Computed values

Mn3WB4 (space group Pmm2) was studied in r²SCAN, where its bulk modulus B equals 263 GPa.
orthorhombic lanthanum titanium trioxide (space group Pnma) was studied in r²SCAN, where its bulk modulus B equals 170 GPa.
Al2Mo3Si4 (space group C2) was studied in r²SCAN, where its bulk modulus B equals 200 GPa.
RuNiNd (space group Imma) was studied in r²SCAN, where its bulk modulus B equals 139 GPa.
Within r²SCAN, Al6Cu6Tb (space group Immm) is found to have a bulk modulus B of 125 GPa.
Sb2TeI (space group R-3m) was studied in r²SCAN+rVV10, where its bulk modulus B equals 25 GPa.
Within r²SCAN+rVV10, SnAl4Sb2Se (space group I-42m) is found to have a bulk modulus B of 55 GPa.
Ni3Zr2P3 (space group Pnma) was studied in r²SCAN, where its bulk modulus B equals 184 GPa.
Within r²SCAN, Na5Ca2 (space group R-3m) is found to have a bulk modulus B of 10 GPa.
Within r²SCAN+rVV10, Ca5B3N6 (space group Im-3m) is found to have a bulk modulus B of 98 GPa.
Within r²SCAN, FeZrSi (space group Pnma) is found to have a bulk modulus B of 152 GPa.
Within r²SCAN+U+rVV10, Cr3AgO8 (space group C2/m) is found to have a bulk modulus B of 60 GPa.